Computed values

* freestanding HfO$_2$ membrane with (100) faces and 5 cation layers, derived from the monoclinic P21/c polymorph, bare: r2SCAN+rVV10 (remark: not checked against measurements) mean d(M–O_2c) on the lower-E$_{vac}$ face 2.03 angstrom, mean Bader charge on O atoms coordinated by 2 cations on the lower-vacuum-level face -1.27 e, mean d(M–O_3c) on the lower-E$_{vac}$ face 2.07 angstrom, mean Bader charge on O atoms coordinated by 3 cations on the lower-vacuum-level face -1.29 e
* Pca2_1 ZrO$_2$ (001) slab in vacuum (6 cation layers), polar axis c, with 1 × (O replaced by N on the positive face and H⁺ added on the negative face) per 27 Å² cell: r2SCAN+rVV10 (remark: not checked against measurements) avg. O bond length (O CN = 2, positive polar face) 1.98 angstrom, average Bader charge of O_2c on the P+ surface -1.22 e, avg. O bond length (O CN = 4, positive polar face) 2.21 angstrom, average Bader charge of O_4c on the P+ surface -1.38 e
* a free-standing (111) film of 4 cation layers cut from polar orthorhombic (Pca21) Hf0.5Zr0.5O2, polar axis c, Hf and Zr in alternate planes, bare: r2SCAN+rVV10 (remark: not checked against measurements) avg. O bond length (O CN = 2, positive polar face) 2.05 angstrom, average Bader charge of O_2c on the P+ surface -1.30 e, avg. O bond length (O CN = 3, positive polar face) 2.15 angstrom, average Bader charge of O_3c on the P+ surface -1.34 e, avg. O bond length (O CN = 4, positive polar face) 2.18 angstrom, average Bader charge of O_4c on the P+ surface -1.35 e